r²SCAN run on LaZrPd2Ge2 [P-3m1] finished: average volume per atom = 20.2 Å3/atom